Computed values

rev-vdW-DF2//r2SCAN+rVV10 gives the reaction CF3COOH → C2OF3* + O* + H* (in which further bonds part too) on bare Mo(110) (1.12 nm² cell) (remark: not checked against measurements; other bonds change too) an E(adsorbed products) − E(separated reactants), with the surface annealed of -4.66 eV.